compound, symmetry, system, theory, result
PbBaF₆, "R3̄m, no. 166", -, DFT (PBEsol), frequency of the lowest Γ-point optical mode (negative values denote imaginary frequencies) -53.74 cm-1; average ε_∞ 2.701; long-wavelength index of refraction (isotropic average) 1.643; linear birefringence (e-ray index minus o-ray index) 0.071
ordered Sn₀.₄Si₀.₁Ge₀.₅, "R3m, no. 160", -, r2SCAN meta-GGA, heat of formation 0.10 eV/atom
ordered Sr₀.₅Ca₀.₅HgSn, "P3m1, no. 156", -, HSE06 hybrid DFT, average volume per atom 27.8 Å^3/atom
Ga₃Ni₃Co₃ZrHf₂, "Imm2, no. 44", -, PET-OMat-S (machine-learned potential), polycrystalline shear wave velocity 1.984 km/s; Debye temperature (elastic) 277.1 K
Sr₃SeTe₂, "P3̄m1, no. 164", -, DFT (PBEsol), average volume per atom 33.8 Å^3/atom
Sn₂MgCaO₆, "R3, no. 146", -, r2SCAN meta-GGA, density 5.395 g/cm3; mean NN distance 2.072 Å; cell parameter a 5.404 Å; c lattice constant 14.52 Å; mean nearest-neighbour (NN) distance of calcium for a coordination number of 6 2.354 Å; mean nearest-neighbour (NN) distance of magnesium for a coordination number of 6 2.153 Å
B₂NP, "P3m1, no. 156", external pressure of 4 GPa, PET-OMAD-S (machine-learned potential), average volume per atom 8.5 Å^3/atom
ordered Ta₀.₅Nb₀.₅C, "P6̄m2, no. 187", -, MACE-MPA-0 (machine-learned potential), frequency of the lowest Γ-point optical mode (negative values denote imaginary frequencies) 135.6 cm-1